Computed values

According to ωB97X-D3(BJ), gaseous W(NH2)⁺ (quintet, cation of: amidotungsten) has a W–N separation of 1.858 Å.
At the PBE0-D3(BJ) level, gaseous W(NtBu)2(OtBu)2 shows a d_W-N (central atom-ligand bond) of 1.749 Å, a d_W-O (central atom-ligand bond) of 1.881 Å, a central W atomic charge from intrinsic atomic orbitals of 1.63 e and a Bader charge of the central W atom of 2.71 e.